YGaSc₂Al₂N₆ (C2, monoclinic), at a pressure of 4 GPa by DFT-PBE => cell parameter a 5.369 angstrom, unit cell dimension b 9.437 angstrom, unit cell dimension c 5.360 angstrom, mass density 5.006 g/cc, mean nearest-neighbour (NN) spacing 2.096 angstrom, distance from yttrium to the closest atom in its first coordination shell 2.276 angstrom
NiAl₅ (C2/m, monoclinic), -3% axial strain in the [100] direction by DFT-PBE => cell parameter a 13.71 angstrom, unit cell dimension b 2.902 angstrom, unit cell dimension c 4.768 angstrom, mass density 3.594 g/cc, mean nearest-neighbour (NN) spacing 2.634 angstrom, distance from aluminum to the closest atom in its first coordination shell 2.597 angstrom
HfTa₂C₃ (P3̄m1, trigonal) by DFT-PBE => cell parameter a 3.205 angstrom, unit cell dimension c 7.847 angstrom, mass density 13.71 g/cc, mean nearest-neighbour (NN) spacing 2.257 angstrom, distance from hafnium to the closest atom in its first coordination shell 2.305 angstrom, longest Hf–X distance (X = first-shell neighbor) 2.305 angstrom
Co₄Ni₃Cu (Pmmm, orthorhombic), -1.5% axial strain in the [010] direction by DFT (LDA) => cell parameter a 3.418 angstrom, unit cell dimension b 3.460 angstrom, unit cell dimension c 6.841 angstrom, mass density 9.758 g/cc, mean nearest-neighbour (NN) spacing 2.408 angstrom, distance from cobalt to the closest atom in its first coordination shell 2.406 angstrom
Cu₂InAlO₄ (C2/m, monoclinic), ε_biax = -1% in the (001) plane by DFT-PBEsol => cell parameter a 11.38 angstrom, unit cell dimension b 3.023 angstrom, unit cell dimension c 5.455 angstrom, mass density 5.938 g/cc, mean nearest-neighbour (NN) spacing 1.873 angstrom, distance from indium to the closest atom in its first coordination shell 2.138 angstrom
MoRh (R3̄m, rhombohedral), ε_biax = -1% in the (0001) plane by DFT-PBEsol => cell parameter a 2.694 angstrom, unit cell dimension c 13.51 angstrom, mass density 11.67 g/cc, mean nearest-neighbour (NN) spacing 2.694 angstrom, distance from rhodium to the closest atom in its first coordination shell 2.694 angstrom, longest Rh–X distance (X = first-shell neighbor) 2.736 angstrom
Y₂CdP₂Br₂ (R3m, rhombohedral) by DFT (r2SCAN) => cell parameter a 8.246 angstrom, unit cell dimension c 20.99 angstrom, mass density 4.126 g/cc, mean nearest-neighbour (NN) spacing 2.668 angstrom, distance from phosphorus to the closest atom in its first coordination shell 2.404 angstrom, longest P–X distance (X = first-shell neighbor) 2.697 angstrom
InAlSb₂ (Cm, monoclinic), +2% axial strain in the [010] direction by DFT-PBEsol => cell parameter a 21.77 angstrom, unit cell dimension b 4.171 angstrom, unit cell dimension c 7.054 angstrom, mass density 6.304 g/cc, mean nearest-neighbour (NN) spacing 2.883 angstrom, distance from antimony to the closest atom in its first coordination shell 2.825 angstrom